ωB97M-V//r²SCAN+rVV10 gives CH4 adsorbed on fluorinated monoclinic ZrO2(001), with 7.5 bridging F per nm² (coverage 0.93 per nm², intact) (remark: not checked against measurements) an adsorption energy (negative if bound) of -0.29 eV.

DFT (r2SCAN) gives a silver-for-titanium substitution (Ag_Ti) in tetragonal barium metatitanate in P4mm, #99 (remark: the perfect host is probably unstable at 0 K; this charge state isn't settled) a Bader charge of the Ag atom (defect charge -1) of 1.23 e.

G0W0@ωB97X-D3(BJ)//ωB97X-D3(BJ) predicts that gaseous MoEtCl3 (name: trichloro(ethyl)molybdenum) (remark: not checked against measurements) has a binding energy of occupied level 7 (counted from the highest, with levels of like energy grouped) of 12.5 eV, a binding energy of occupied level 8 (counted from the highest, with levels of like energy grouped) of 12.9 eV, a binding energy of occupied level 9 (counted from the highest, with levels of like energy grouped) of 13.2 eV, a binding energy of occupied level 10 (counted from the highest, with levels of like energy grouped) of 13.3 eV, a binding energy of occupied level 11 (counted from the highest, with levels of like energy grouped) of 13.6 eV and a binding energy of occupied level 12 (counted from the highest, with levels of like energy grouped) of 13.9 eV.

r²SCAN + harmonic transition-state theory gives P migration by the interstitial mechanism in Ti in P63/mmc (in the fastest direction, within the (001) plane, under 1 bar of P2, as if the solution stayed dilute and no compound formed) (remark: not checked against measurements; reaching this path from the most stable site may cost more; beyond the dilute limit, so only a formal value) a log10 of the permeability in atoms/(m s) (100 °C) of 36.1, a log10 of the permeability in atoms/(m s) (400 °C) of 28.2 and a log10 of the permeability in atoms/(m s) (800 °C) of 24.5.

DFT (r2SCAN) predicts that cubic rocksalt (B1) GaN with lithium and tantalum substituting 16.7% and 16.7% of the cations, respectively (cell and ions relaxed to zero stress, single Ga₃₂Li₈Ta₈N₄₈ SQS cell) (remark: the same calculation in r2SCAN+rVV10 missed its lab check) has an energy relative to the wurtzite phase of 313.7 meV per formula unit.

harmonic transition-state theory on optB88-vdW//rev-vdW-DF2 gives the reaction Ru(chd)(CO)3* → Ru(cyclo[CH2CHCHCHCHCH])(CO)3* + H* on Ru(10-15) precovered with 5.9 CO per nm² (1.69 nm² cell, chd: 1,3-cyclohexadiene) (remark: the same calculation in rev-vdW-DF2 missed its lab check on clean surfaces' barriers; an adsorbate's ring lies on the surface, and has nearly left its metal; an adsorbed state may be short-lived; the barrier may be far too high, as the path may not begin at the reactant's lowest pose) a log10 of the backward rate constant in s⁻¹ (300 °C, per site at unit coverages) of -9.3.

r²SCAN+rVV10 on rescaled rev-vdW-DF2 geometries gives Ir_Rh in the outermost atomic layer of Rh(111) (remark: the same calculation in rev-vdW-DF2 missed its lab check on pure metals; the slab may have a lower magnetic state) a substitution energy (Ir taken from solid Ir, Rh returned to solid Rh) of 0.03 eV and a segregation energy (from the like site 4.3 Å deep, negative if this site is favored) of 0.11 eV.

DFT (r2SCAN) gives rock salt AlN with Sr on 4.17% of the cation sites and Hf on 4.17% of the cation sites (stress-free, one quasi-random Al44Sr2Hf2N48 cell) (remark: the same calculation in r2SCAN+rVV10 missed its lab check) an energy relative to the wurtzite phase of 401.9 meV per formula unit.

HSE06 ΔSCF on r²SCAN+rVV10 geometries gives an O atom (in OH; bonded to H, and to Ge of the surface) of reacted atomic O (turned into OH (with H from the slab, on Ge)) on Ge(100)-(2×1), with one H on each dimer atom (coverage 0.78 per nm²) (remark: not checked against measurements; other products may be lower) a core-level O 1s binding-energy shift (relative to O bonded to 2 H in gaseous H2O) of -4.01 eV.

r²SCAN+rVV10 predicts that the reaction Si-Si + H2 → Si-H + H-Si of one molecule with one Si-Si bond in SiOₓ glass (x = 1.5, simulated as Si₄₄O₆₆) (at one 2.34 Å bond picked as typical, with the attacked Si bonded to 2 O and 2 Si, and the leaving Si to 4 Si at angles of 96°, 97° and 104° to the bond, in the product) (remark: the glass is a bond-switching model) has a Bader charge of the attacked Si of 2.27 e, a Bader charge of the leaving Si of 0.92 e, a Bader charge of the molecule's attacking H of -0.69 e and a Bader charge of the transferred H of -0.60 e.

DFT (r2SCAN) predicts that an erbium-for-zirconium substitution (Er_Zr) in lead zirconate titanate 50/50 (Pb₂ZrTiO₆) in R3m, #160 (remark: this charge state isn't settled) has a distance from the Er atom to its nearest neighbour, O (charge +1) of 2.10 Å, a displacement of the Er atom from the lattice site (charge +1) of 0.30 Å, a distance from the Er atom to its nearest neighbour, O (charge -1) of 2.11 Å and a displacement of the Er atom from the lattice site (charge -1) of 0.15 Å.

r²SCAN+rVV10 gives the etch step (*Br)(*OH)GaBr2 → the surface without it + GaBr3(g) (GaBr3 leaving; once the site has reacted with 3 HBr) on bare amorphous InGaZnO4 (at the Ga that starts bonded to O at 1.93, Br at 2.28, Br at 2.28 and Br at 2.39 Å, whose 1.93 Å bond breaks, 1.16 nm² cell) (remark: one patch of a glass that a learned potential made) a change in the cell's outward dipole (after the step, with any gaseous product gone, from the surface before the step) of -0.02 e Å.